Simulation summary

crystal	symmetry	case	theory	remark	result
orthorhombic Au5Ta	Amm2, No. 38	-	hybrid DFT (HSE06)	-	calculated band gap 0.00 eV
monoclinic Zn3MgO4	C2/m, No. 12	-	MACE-MPA-0 (machine-learned potential)	-	volume 12.9 Å³ per atom
cubic Al2RuTi	F-43m, No. 216	Ru_{Al}⁰ defect (next to 4 Al and 4 Ru), supercell size: 32 atoms	DFT-LDA	doubtful: a missing or small moment may come from starting with too little spin, or none	net spin moment of the cell 0.000 μB; largest spin moment on one atom 0.000 μB
monoclinic BiTeSe4	P2/m, No. 10	-	r²SCAN+D3(BJ)	-	mean spacing of the layers 6.113 Å
Sn11Si	C2	-	hybrid DFT (HSE06)	-	mean distance from Si to its 4 nearest neighbours 2.660 Å; mean distance from Sn to its 4 nearest neighbours 2.852 Å
orthorhombic Ga3PAs2	Cmc2_1, No. 36	(0 1 0) surface plane, 10.2 Å slab	hybrid DFT (HSE06)	-	calculated band gap 1.70 eV
Co3PdN	Pm-3m	Cu substituting for Pd, 1 in 8	PBEsol+DMFT	-	largest lasting moment of a d shell in the paramagnet 1.075 μB; largest instantaneous moment of a d shell 1.694 μB
trigonal Ga2Zn2YSr	P-3m1, No. 164	(11-20) surface plane, 8.9 Å slab	DFT (PBEsol)	-	surface energy 1.25 J/m²
monoclinic Ni5Pd2Co2	C2/m, No. 12	(1 0 0) surface plane, 5.1 Å slab	DFT (PBEsol)	-	net moment 0.94 μB per atom
hexagonal Ni2PdCo	P-6m2, No. 187	-	hybrid DFT (HSE06)	-	calculated band gap 0.00 eV
scheelite-type CsTcO4	I41/a	(001) surface, 3.5 Å film	HLE16	-	electron affinity 5.57 eV
ZrCu6Ga6	Immm	Mn substituting for Cu (site 1 of 2), 8.33% Mn	DFT (r2SCAN)	-	density of states within about 0.4 eV of the Fermi level 0.274 states/eV per atom; spin polarisation near the Fermi level -6.29 %; net spin moment of the cell 3.943 μB; largest spin moment on one atom 3.591 μB